DFT results

With WC, we obtain for PbTa2V2O11 in R-3m (remark: doubtful: it includes the strain energy of another functional's geometry) a heat of formation of -2.65 eV per atom. With r2SCAN meta-GGA, we obtain for a neutral chromium antisite on the aluminum site (next to 8 Al, 2 Cr and 2 Ti) in TiCrAl6 in P4/mmm (relative to the pure elements, supercell of 32 atoms) (remark: doubtful: it includes the strain energy of another functional's geometry) a formation energy E_f of 1.30 eV. With r2SCAN meta-GGA, we obtain for SrPdGa in P-62m a D_calc of 6.572 g/cm3, a mean nearest-neighbour (NN) spacing of 2.880 Å and a mean bond length at the Ga site for 6-fold coordination of 2.849 Å. With DFT (PBEsol), we obtain for a (010)-oriented surface of ordered Cd0.5Zn0.5O in Cmc21 (slab thickness = 19.0 Å) a DOS within ~0.2 eV of E_F of 0.037 states/eV per atom. Calculations on a (100)-oriented surface of KHI2 in I4/mcm (slab thickness = 7.9 Å) with HSE12s yield an ionisation energy of 6.91 eV. Calculations on a substitutional zinc impurity at the germanium site (4-fold site) in Ti2IrGe2 in C2/m (1 out of 12) with DFT (PBEsol) yield an energy of substitution of 0.58 eV. With DFT-LDA, we obtain for the (11-20) surface of Ni2SnSb in P-6m2 (7.8 Å film) a computed band gap of 0.00 eV. With AM05, we obtain for Ga2AlTe4 in I-42m a DOS within ~0.4 eV of E_F of 0.396 states/eV per atom and a highest Γ-point phonon frequency of the simulation cell of 310.1 cm⁻¹. Calculations on a (101)-oriented surface of Ag3Cu7 in P4/mmm (slab thickness = 11.2 Å) with HSE06 hybrid DFT yield an E_vac − E_F of 4.16 eV. With PET-OMat-S (machine-learned potential), we obtain for a (100)-oriented surface of Nb4SiBi2 in I4/mcm (slab thickness = 10.5 Å) a surface energy per unit area of 1.18 J/m2. With HSE06 hybrid DFT, we obtain for a (110)-cut slab of MgCo3Al2 (approximately 8 Å thick, with In on the outermost Al sites) a computed band gap of 0.00 eV. Calculations on MgV2Ir3 in P4/mmm with HISS yield a computed band gap of 0.00 eV.